Calculated properties

Al3 Cu1 Ru2 (space group P4/nmm), (100) slab, 8.5 Å thick by r2SCAN+SOC -> surface energy 1.97 J/m²
CoAg (space group P-3m1) by MACE-MPA-0 (machine-learned potential) -> volume 14.7 Å3/atom
Ag1 In4 Zr5 (space group P4/mmm), (101) slab, 9.2 Å thick by r2SCAN+rVV10 -> surface energy 1.89 J/m²
Sc2RuNi (space group P4/mmm) by DFT (r2SCAN) (remark: doubtful) -> Fermi-surface average of v_F 4.066 10⁵ m/s